Simulation summary

According to r2SCAN+rVV10, Bi incorporated on the Pt sublattice in trigonal Sn$_{3}$PtS$_{3}$Se$_{5}$ (space group P3m1, #156) (1 in every 4 substituted) (remark: doubtful: the moment doesn't fit the electron count, so bands are partly filled on this k-mesh) has a total spin magnetic moment of the cell of 0.777 μ_B and a maximum spin magnetic moment on a single atom of 0.097 μ_B. At the BLYP level, a neutral Y interstitial in monoclinic Y-Zn compound Y$_{3}$Zn$_{11}$ (space group C2/m, #12) (cell size N$_{atoms}$ = 28) shows a DOS near E$_{F}$ (about ±0.4 eV) of 0.417 states/eV per atom. According to MACE-MPA-0 (machine-learned potential), orthorhombic BiFeO$_{3}$(100) (film 8.3 angstroms in thickness) (remark: not the ground state) has a surface formation energy of 0.66 J/m^2. At the SevenNet-0 (machine-learned potential) level, orthorhombic YLuSc$_{2}$In$_{2}$O (space group Cmcm, #63) shows a G$_{Hill}$ of 21.63 GPa, an isotropic Young's modulus in the Voigt–Reuss–Hill (VRH) scheme of 59.07 GPa, an ω$_{max}$(Γ) of the simulation cell of 332.1 1/cm, a ΔH$_{mix}$ relative to Y$_{2}$Sc$_{2}$In$_{2}$O (I4/mmm) and Lu$_{2}$Sc$_{2}$In$_{2}$O (I4/mmm) of -5.652 meV per atom, a ν$_{H}$ of 0.365 and a polycrystalline longitudinal sound velocity of 4.028 km s⁻¹.